Calculated properties

| Formula | Symmetry | Theory | Remark | Result |
|---|---|---|---|---|
| Fe(110) on rutile-structured MgF$_2$(101) | - | r²SCAN+rVV10 with HSE06 band edges | - | n-type barrier height 3.16 eV |
| Im-3m Mo(110) on Fd-3m MgAl2O4(100), fit 2 | - | r²SCAN+rVV10 | - | shortest interatomic distance across the interface 2.09 angstrom |
| R$\bar{3}$c LaAlO$_3$(10$\bar{1}$4)/P$\bar{4}$m2 Si$_3$Ge(112) [diamond structure (110)] interface | - | r²SCAN+rVV10 with HSE06 band edges | - | valence-band offset (LaAlO$_3$ minus Si$_3$Ge) -4.69 eV; conduction-band offset (LaAlO$_3$ minus Si$_3$Ge) -0.268 eV |
| P3$_1$21 Te(10$\bar{1}$0)/R3c LiNbO$_3$(11$\bar{2}$0) interface | - | r²SCAN+rVV10 | - | W$_{sep}$ 0.275 J m⁻²; shortest interatomic distance across the interface 2.75 angstrom; interface dipole potential -0.557 eV |
| Fm$\bar{3}$m Th(111)/P6$_3$mc AlN(0001)A interface | - | r²SCAN+rVV10 | - | shortest interatomic distance across the interface 2.37 angstrom; interface dipole potential 0.804 eV |
| Hg1 Mg1 Te2 | I$\bar{4}$2d, tetragonal | r²SCAN+rVV10 | - | D$_{calc}$ 5.86 g/cm^3; energy relative to competing phases 15 meV/atom; E$_{coh}$ 2.47 eV/atom |
| Fm$\bar{3}$m RbF(100)/I4/mmm Sr$_2$TiO$_4$(001) interface | - | r²SCAN+rVV10 with HSE06 band edges | - | valence-band offset (RbF minus Sr$_2$TiO$_4$) -3.63 eV; conduction-band offset (RbF minus Sr$_2$TiO$_4$) 0.580 eV |
| Fm$\bar{3}$m YH$_2$(111)/Fm$\bar{3}$m CaF$_2$(111) interface, fit 2 | - | r²SCAN+rVV10 with HSE06 band edges | this method failed a lab check: a barrier's change between two metals on one substrate | n-type barrier height 1.19 eV; p-type barrier height 8.30 eV |
| Pm$\bar{3}$m NbRh$_3$(111)/P$\bar{3}$m1 Mg$_3$Sb$_2$(0001) interface, fit 2 | - | r²SCAN+rVV10 | this method failed a lab check: work of separation | W$_{sep}$ 2.26 J m⁻² |
| P$\bar{6}$m2 TaN(11$\bar{2}$0)/Pnma Pd$_3$B(010) interface | - | r²SCAN+rVV10 | - | W$_{sep}$ 4.18 J m⁻²; shortest interatomic distance across the interface 2.04 angstrom; ΔΦ (TaN relative to Pd$_3$B) 0.304 eV |
| Ge/In0.25Al0.75As on GaAs(110) | - | HSE06 with spin–orbit coupling | - | valence-band offset (Ge minus In$_{0.25}$Al$_{0.75}$As) 0.930 eV; calculated bandgap of Ge 0.711 eV; calculated bandgap of In$_{0.25}$Al$_{0.75}$As 1.66 eV |
| I4/m CsAgO(100)/R$\bar{3}$ Y$_6$WO$_{12}$(01$\bar{1}$2) interface | - | r²SCAN+rVV10 with HSE06 band edges | - | valence-band offset (CsAgO minus Y$_6$WO$_{12}$) 0.605 eV; conduction-band offset (CsAgO minus Y$_6$WO$_{12}$) -1.08 eV |
| Fm$\bar{3}$m SrF$_2$(110)/P6$_3$/mmc InGaO$_3$(11$\bar{2}$0) interface | - | r²SCAN+rVV10 | - | W$_{sep}$ 0.823 J m⁻²; shortest interatomic distance across the interface 2.14 angstrom; interface dipole potential -0.700 eV |
| Cmce Ga(111)/Fm$\bar{3}$m LiH(100) interface | - | r²SCAN+rVV10 with HSE06 band edges | this method failed a lab check: a barrier's change between two metals on one substrate | n-type barrier height 1.58 eV; p-type barrier height 2.38 eV |
| Ibam Ba$_2$ZnBi$_2$(010)/I$\bar{4}$2m Zr$_3$GeO$_8$(001) interface | - | r²SCAN+rVV10 | - | W$_{sep}$ 0.838 J m⁻²; shortest interatomic distance across the interface 2.77 angstrom; interface dipole potential -1.27 eV |
| Immm V$_3$B$_4$(001)/P6$_3$/m Si$_3$N$_4$(10$\bar{1}$0) interface | - | r²SCAN+rVV10 | this method failed a lab check: work of separation | W$_{sep}$ 3.67 J m⁻² |